Computed values

r²SCAN with the gap of HSE06, with independent particles run on Sr2MnGaO5 (Ima2) finished: film extinction coefficient at 248 nm = 0.23, film n at 248 nm = 2.35
r²SCAN, with independent particles run on ε-titanium monoxide finished: film extinction coefficient at 248 nm = 1.57, film n at 248 nm = 0.66
r²SCAN+U with the gap of HSE06, with independent particles run on UNiBa2O6 (No. 225) finished: film extinction coefficient at 248 nm = 0.40, film n at 248 nm = 2.80
r²SCAN+U with the gap of HSE06, with independent particles run on WMnMg2O6 (No. 146) finished: film extinction coefficient at 248 nm = 0.38, film n at 248 nm = 2.41
r²SCAN, with independent particles run on GaZn2Sr2Si (No. 69) finished: film extinction coefficient at 248 nm = 2.04, film n at 248 nm = 1.46
r²SCAN, with independent particles run on HgAu (No. 194) finished: film extinction coefficient at 248 nm = 1.79, film n at 248 nm = 1.13
r²SCAN+rVV10, with independent particles run on TlSe-type GaInTe2 finished: film extinction coefficient at 248 nm = 2.52, film n at 248 nm = 1.71
r²SCAN+D4 with the gap of HSE06, with independent particles run on alpha-germanium telluride finished: film extinction coefficient at 248 nm = 2.50, film n at 248 nm = 1.08
r²SCAN, with independent particles run on Zn3Sr2Si (No. 69) finished: film extinction coefficient at 248 nm = 1.86, film n at 248 nm = 1.42
r²SCAN, with independent particles run on IrHfBa2O6 (No. 225) finished: film extinction coefficient at 248 nm = 0.69, film n at 248 nm = 2.82
r²SCAN with the gap of HSE06, with independent particles run on CaMn2O4 (Pbcm) finished: film extinction coefficient at 248 nm = 0.56, film n at 248 nm = 2.51
r²SCAN with the gap of HSE06, with independent particles run on NiOsF6 (R-3) finished: film extinction coefficient at 248 nm = 0.60, film n at 248 nm = 1.71
r²SCAN+rVV10, with independent particles run on TiCu2Te3 (No. 12) finished: film extinction coefficient at 248 nm = 1.66, film n at 248 nm = 2.52
r²SCAN with the gap of HSE06, with independent particles run on HgAgAsO4 (No. 43) finished: film extinction coefficient at 248 nm = 0.52, film n at 248 nm = 2.20
r²SCAN, with independent particles run on AgPtTh (No. 63) finished: film extinction coefficient at 248 nm = 2.14, film n at 248 nm = 1.96
r²SCAN with the gap of HSE06, with independent particles run on IrNiSr2O6 (No. 87) finished: film extinction coefficient at 248 nm = 0.63, film n at 248 nm = 1.67